Simulation summary

Formula  Symmetry  Case  Method  Result
monoclinic H2CdTiO4  Pm  -  MACE-MPA-0 (machine-learned potential)  lowest optical phonon frequency at Γ (imaginary shown as negative) 95.77 1/cm
cubic PtAg3  Pm-3m  under biaxial strain of +0.75% in the (001) plane  PBEsol  lowest optical phonon frequency at Γ (imaginary shown as negative) 113.5 1/cm
Sr2MgWO6  I4/m  -  r2SCAN  lowest optical phonon frequency at Γ (imaginary shown as negative) 27.12 1/cm; average high-frequency dielectric constant 4.050; directionally averaged long-wavelength refractive index 2.013; extraordinary minus ordinary refractive index 0.011
SnI2  -  atomically thin sheet  MACE-MPA-0 (machine-learned potential)  lowest optical phonon frequency at Γ (imaginary shown as negative) 45.32 1/cm
trigonal ZrVN2  P-3m1  (0001) biaxial strain, ε_∥ = -4.5%, ε_⊥ = 0  SevenNet-l3i5 (machine-learned potential)  lowest optical phonon frequency at Γ (imaginary shown as negative) 165.1 1/cm
orthorhombic NiAl2  Immm  under biaxial strain of -2.4% in the (001) plane  PBEsol  lowest optical phonon frequency at Γ (imaginary shown as negative) 209.6 1/cm
rhombohedral ordered Si0.5Sn0.5  R-3m  under biaxial strain of +1% in the (11-20) plane  PBEsol  lowest optical phonon frequency at Γ (imaginary shown as negative) 53.60 1/cm
hexagonal ZnTe  P6422  under biaxial strain of +0.75% in the (0001) plane  LDA  lowest optical phonon frequency at Γ (imaginary shown as negative) 40.71 1/cm
rhombohedral PbMgS2  R3m  -  rev-vdW-DF2  lowest optical phonon frequency at Γ (imaginary shown as negative) 28.47 1/cm
cubic In2O  Pn-3m  -  r2SCAN  lowest optical phonon frequency at Γ (imaginary shown as negative) -85.74 1/cm
CsRbO  F-43m  -1.5% biaxial strain in the (001) plane, other dimensions held  PBEsol  lowest optical phonon frequency at Γ (imaginary shown as negative) 98.82 1/cm; average high-frequency dielectric constant 4.116
tetragonal ZrGeTe  P4/nmm  -  r2SCAN+rVV10  lowest optical phonon frequency at Γ (imaginary shown as negative) 89.88 1/cm
trigonal ordered Mg0.5Hg0.5Se0.5Te0.5  P3m1  -  PBEsol  lowest optical phonon frequency at Γ (imaginary shown as negative) 25.97 1/cm
trigonal CoPd2Ni  P3m1  -  PET-OMat-S (machine-learned potential)  lowest optical phonon frequency at Γ (imaginary shown as negative) 66.65 1/cm
HfVO4  P-4m2  -  PBEsol  lowest optical phonon frequency at Γ (imaginary shown as negative) -152.4 1/cm
L10 PdZn  -  uniaxial strain ∥ [001]: +1.6%  rVV10  lowest optical phonon frequency at Γ (imaginary shown as negative) 155.5 1/cm